Simulation summary

SevenNet-l3i5 (machine-learned potential) run on PbSn2S2Se in P21, neutral Se-on-S antisite, 24-atom cell, from the pure elements finished: defect formation energy = -0.03 eV
HSE06 run on Hf2Pt2S3Se5, atomically thin sheet finished: computed max. energy gap near E_F = 1.389 eV, computed highest occupied to lowest unoccupied eigenvalue gap = 1.389 eV
HSE06 run on MgIn2Se4 (magnesium indium selenide) in I-4, tetragonal, Ge atom occupying an In lattice site (GeIn) (site 1 of 2), 1 in 10 (remark: doubtful: it includes the strain energy of another functional's geometry) finished: substitution energy = 1.89 eV
PBEsol run on (100)-oriented CdHg3ZnTe5 surface in Imm2, orthorhombic, 6.8 Å film finished: E_vac − E_VBM = 4.93 eV
HSE06 run on TbIrSi3 in I4mm, tetragonal (remark: doubtful: the run may have ended in a false, metastable or unconverged electronic or spin state) finished: magnetic moment = 1.16 μB per atom
RS-DDH run on Cd2Zn2SSe3 in Amm2, orthorhombic, neutral Cd vacancy (VCd), 32-atom cell (remark: doubtful: the moment doesn't fit the electron count, so bands are partly filled on this k-mesh) finished: computed max. energy gap near E_F = 1.327 eV, computed highest occupied to lowest unoccupied eigenvalue gap = 0.000 eV, total spin magnetic moment of the cell = 1.25 Bohr magnetons, largest on-site spin moment = 0.255 Bohr magnetons
r²SCAN run on Zr3V2C5 in R-3m, rhombohedral, neutral C vacancy (Vac(C)) (next to 6 V), 40-atom cell finished: density of states within about 0.4 eV of the Fermi energy = 0.310 states/eV per atom
Hartree-Fock run on La2Pd2O5 in P42/m, In substituting for Pd, 1 in 8 finished: computed max. energy gap near E_F = 10.66 eV, computed highest occupied to lowest unoccupied eigenvalue gap = 10.66 eV
r²SCAN run on Pb4Hg4Se7S in P3m1, trigonal finished: enthalpy of formation = -0.41 eV/atom
HISS run on Ta2Nb5, film with its surfaces parallel to the (0001) planes, about 13 Å thick ({111} on the underlying cubic axes), with Ti for the outermost Ta finished: computed E_gap = 0.00 eV
SG4 run on In3GaBi4 in P-43m, cubic, Sn atom occupying a Ga lattice site (SnGa), 1 in 4 finished: density of states within about 0.4 eV of the Fermi energy = 0.469 states/eV per atom
PET-MAD-S 1.6 (machine-learned potential) run on stannite Cu2ZnGeSe4 in I-42m, Nb substituting for Cu, 1 in 8 finished: substitution energy = 1.40 eV